Within PBE+D3(BJ), In2TeSe [R3m] (remark: doubtful) is found to have a density of 5.615 g/cm³.
GaInAs2 [Cm, monoclinic] was studied in DFT (PBE), where its density equals 5.212 g/cm³, its mean distance to the nearest neighbour equals 2.542 Å, its lattice constant a equals 15.64 Å, its lattice constant b equals 4.207 Å, its lattice constant c equals 7.307 Å and its β of the conventional cell equals 117.6 °.